At the SevenNet-0 (machine-learned potential) level, MnCo4Ga3 (R-3m) shows a lowest zone-center optical phonon frequency (negative if imaginary) of 105.9 cm^-1. At the PBEsol+SOC level, 1T-MnSe2 (P-3m1) shows a magnetic moment of 0.97 Bohr magnetons per atom. In experiments on MnSe2 (P-3m1), the saturation moment per atom is 1.3 μB (monolayer, film, approximate, MBE-grown on GaSe-seeded GaAs).